First-principles data

## tetragonal AgAlO2(110) surface (space group I-42d), 8.7 Å thick layer
HSE06 results
calculated smallest direct gap: 2.657 eV

## monoclinic AsLaP(001) surface (space group P21/c), 10.1 Å thick layer
HLE17 results
ionization energy: 4.42 eV

## monoclinic Pb5Se3SnTe3 (space group Cm), neutral Sn-on-Te antisite (SnTe) (site 1 of 3), 36-atom simulation cell, with respect to the elemental phases
optB88-vdW results
remark: doubtful: it includes the strain energy of another functional's geometry
formation energy: 1.96 eV

## rhombohedral H3LiMg (space group R-3), Zn atom occupying a Li lattice site (ZnLi), site fraction 1/8
HSE06 results
remark: doubtful: a hybrid seldom loses a moment, so this one has probably kept a false state from its start
calculated widest gap near the Fermi level: 3.716 eV
calculated gap between filled and empty levels: 0.000 eV
net spin moment of the cell: 0.000 μB
largest spin moment on one atom: 0.000 μB

## gamma-AlTi (space group P4/mmm), Cu atom occupying a Ti lattice site (CuTi), site fraction 1/16
HSE06 results
density of states within about 0.4 eV of the Fermi level: 0.553 states/eV per atom

## orthorhombic CNa(010) surface (space group Immm), 13.5 Å thick layer
PBEsol results
surface energy: 0.54 J/m2

## tetragonal GeSi2 (space group P43212)
r²SCAN results
formation energy: 0.22 eV/atom

## MgHfIr2 (space group P4/mmm), (110) surface, 4.5 Å film
SCAN+rVV10 results
work function: 4.47 eV

## tetragonal CrNb2 (space group I4/mmm), neutral H interstitial (H_i), 27-atom supercell, Cr-rich conditions
MACE-MPA-0 (machine-learned potential) results
formation energy: -0.19 eV

## trigonal I7Nb3Te (space group P3m1), 2D slab, 2 layers thick
HSE12s results
calculated smallest direct gap: 0.721 eV

## rhombohedral CuGeNi2O6 (space group R3)
PBEsol results
net magnetic moment: 0.15 μB/atom

## monoclinic As4Ga4InSb (space group Cm)
PET-OMat-S (machine-learned potential) results
bulk modulus: 53 GPa

## BaZnInGa2 (space group Imm2), (100) surface, 11.3 Å film
r²SCAN results
mean distance to the nearest neighbour: 2.831 Å
distance between the film's outermost nuclei: 9.573 Å
shortest distance between two atoms: 2.602 Å

## CaMg2Rh (space group Pnma), Al substituting for Mg, 1 in 16
HSE03 results
density of states within about 0.4 eV of the Fermi level: 0.426 states/eV per atom

## tetragonal GeHfO4(100) surface (space group P4/nbm), 10.2 Å thick layer
r²SCAN results
ionization energy: 7.82 eV

## Ca4Pd2N (space group I4/mmm), neutral O interstitial, 35-atom cell, from the pure elements
LDA results
remark: doubtful: it includes the strain energy of another functional's geometry
formation energy: -4.51 eV